{"compound": "MnFe₄Co₃", "space_group": "Pm, #6", "method": "r²SCAN", "magnetic moment per atom [μ_B/atom]": 2.38}
{"compound": "TiNbN₂", "space_group": "P4/mmm, #123", "system": "-0.8% uniaxial strain parallel to [001]", "method": "PBEsol", "remark": "doubtful: the k-mesh, or the interpolation on it, may be too coarse", "density of states within about 0.2 eV of the Fermi energy [states/eV per atom]": 0.455, "average electron speed at the Fermi level [10⁵ m/s]": 7.786}
{"compound": "face-centered cubic Zr", "method": "LDA", "remark": "doubtful: it includes the strain energy of another functional's geometry", "E − E_bcc [meV/atom]": -14.61}
{"compound": "FeSi", "space_group": "P2₁3, #198", "system": "in the unit cell of RuSi", "method": "PW91", "density of states within about 0.2 eV of the Fermi energy [states/eV per atom]": 0.878, "spin polarization near E_F [%]": -73.43, "largest single-site spin moment (m_max) [μB]": 1.159}
{"compound": "hcp Co", "space_group": "P63/mmc", "method": "PBE", "ρ [g/cm^3]": 9.030, "average nearest-neighbor distance ⟨d_NN⟩ [Å]": 2.475, "unit-cell parameter a [Å]": 2.493, "c [Å]": 4.028, "Co-site bond length averaged over the 12 nearest neighbours [Å]": 2.484, "experiment": "density = 8.9 g/cm³ (α, hexagonal), a = 2.51, c = 4.07 Å (hcp)"}
{"compound": "pyrite IrO₂", "system": "(111) biaxial strain, ε = -1%", "method": "PET-OMat-S (machine-learned potential)", "energy relative to the unstrained structure [meV/atom]": 3.427, "average in-plane normal stress (+ tensile, − compressive) [GPa]": -5.557}
{"compound": "Pt", "space_group": "Fm-3m", "method": "PBEsol", "bulk modulus B [GPa]": 291, "experiment": "bulk modulus = 282.7 GPa (298 K)"}
{"compound": "WTaP₂I₂", "space_group": "P6̄m2, #187", "method": "PET-OMat-S (machine-learned potential)", "remark": "doubtful: it includes the strain energy of another functional's geometry", "ΔE_f [eV atom⁻¹]": 0.30}